When TaAu (P4/mmm) is calculated with BLYP, the DOS within ~0.4 eV of E_F is 0.839 states/eV per atom. When AuCu (Pmma) is calculated with HSE12s, the DOS within ~0.4 eV of E_F is 0.252 states/eV per atom. When CdInGa4 (I-4m2, #119) is calculated with PBEsol+D3(BJ), the DOS within ~0.4 eV of E_F is 0.382 states/eV per atom. When FePt2Mn (C2/m, #12) is calculated with r2SCAN, the DOS within ~0.4 eV of E_F is 0.536 states/eV per atom, the spin polarisation in the vicinity of the Fermi level is -56.81 %, the Γ-point frequency of the computational cell's topmost phonon branch is 249.8 cm-1 and the maximum atom-resolved spin moment is 4.112 Bohr magnetons. When NiGaGe (P4/nmm) is calculated with PBEsol, the DOS within ~0.4 eV of E_F is 0.383 states/eV per atom and the Γ-point frequency of the computational cell's topmost phonon branch is 268.7 cm-1. When YLuCo4Ge4 (Cmmm, #65) is calculated with MS-PBEl, the DOS within ~0.4 eV of E_F is 0.516 states/eV per atom. When LiNiO2 (P21/c) is calculated with optB86b-vdW, the DOS within ~0.4 eV of E_F is 0.287 states/eV per atom, the spin polarisation in the vicinity of the Fermi level is 67.55 % and the maximum atom-resolved spin moment is 0.707 Bohr magnetons. We ran PBEsol on HfZrSi (Ima2) and found that its DOS within ~0.4 eV of E_F is 0.519 states/eV per atom, its Γ-point frequency of the computational cell's topmost phonon branch is 348.7 cm-1 and its energy of mixing ΔE_mix (reference states: Hf2Si and Zr2Si, both in space group I4/mcm) is 2.459 meV atom⁻¹.